Compound	System	Functional	Remark	¹⁷O quadrupole coupling constant (C_Q) [MHz]
amorphous InGaZnO₄ cooled from the melt at 3 K/ps	O atom (bonded to 2 In, 1 Ga and 1 Zn; 2.36 Å from the defect) at an O vacancy holding one H (charge -1; as H on metal; the missing O was bonded to 2 In and 1 Ga; nearest metals Ga at 1.7 Å, In at 1.8 Å, In at 2.2 Å, Ga at 3.3 Å and Zn at 3.5 Å)	LAK on r2SCAN geometries	such values missed their lab check; a learned potential made the glass; it may ionize in a larger cell; metals trap two of the electrons, and in HSE06 such forms are almost never as stable as charge +1	2.09